## amorphous InGaZnO4 with a surface OH density of 6.9 nm⁻², N atom (in C12H33HfN4; bonded to 2 C and Hf, and to Ga of the surface) of reacted Hf(NEtMe)4 (turned into C12H33HfN4 (with H from the slab, on Ga and O)), coverage 0.43 per nm²
HSE06 ΔSCF on r²SCAN+rVV10 geometries results
remark: not checked against measurements; one small patch, and a learned potential made the glass; the surface is metastable, as it has a lower form; other products may be lower
EB(N 1s) − EB(N 1s of N bonded to 2 C and one Hf in gaseous TEMAH): 0.46 eV

## ZnO(0001) (wurtzite, hydroxylated, 5.6 bridging OH/nm²), N atom (in C8H21N2Sn; bonded to 2 C and Sn, and to Zn of the surface; one of 2 alike) of the adsorbed product of the step O-H* + Sn(tBu)(NMe2)3 → O-Sn(tBu)(NMe2)2* + HNMe2, coverage 0.92 per nm²
PBEsol ΔSCF on r²SCAN+rVV10 geometries results
remark: not checked against measurements; the slab has an unscreened polarization field; the product may have lower forms
core-level N 1s binding-energy shift (relative to N bonded to 2 C and Sn in gaseous Sn(tBu)(NMe2)3): -1.70 eV